First-principles data

B2GP-PLYP-D3(BJ)//ωB97X-D3(BJ) predicts that the gas-phase dissociative ionization e⁻ + SnCl2(NH2)2 → SnCl(NH2)2⁺ + Cl + 2 e⁻ (remark: not checked against measurements) has a thermochemical threshold energy at 0 K of 11.01 eV.
B2GP-PLYP-D3(BJ)//ωB97X-D3(BJ) predicts that the gas-phase dissociative ionization e⁻ + FeCp(CO) → FeCp⁺ + CO + 2 e⁻ (remark: not checked against measurements; spin-contaminated) has a thermochemical threshold energy at 0 K of 8.17 eV.